TiNbO4 in C2/m was studied in GGA-PBEsol (remark: doubtful: the average over energy may be far from the value at the Fermi level itself, and can even change the other way), where its N(E) within ~0.4 eV of EF equals 0.522 states/eV per atom.

Mo2Si in P-31m, trigonal was studied in GGA-PBEsol, where its N(E) within ~0.2 eV of EF equals 0.445 states/eV per atom.

Within DFT-LDA, AuCuF6K2 in I4/mmm, tetragonal is found to have a cell volume per atom of 14.2 Å^3/atom.

AsRhS in Pmn2_1, orthorhombic (on the lattice of CoAsS) was studied in HSE06+BSE, where its median photon energy of the optical transitions equals 4.137 eV.

C8H9FN2O3 in P-1, triclinic was studied in DFT-LDA (remark: doubtful), where its effective mass of electrons equals 4.32 m_0.

Within GGA-PBEsol, zinc titanium nitride (ZnTiN2) in P3m1, trigonal is found to have a lowest Γ-point phonon frequency excluding acoustic modes (imaginary reported as negative) of 75.19 1/cm.

MgGeAl2In2Se8 in Cm was studied in r2SCAN meta-GGA, where its cell volume per atom equals 24.4 Å^3/atom.

Within HSE06+D3, C5H9NO6S in P-1 (+3% uniaxial strain along [001]) is found to have a first-shell H bond distance (max.) of 1.338 angstrom and an average transverse strain of -0.564 %.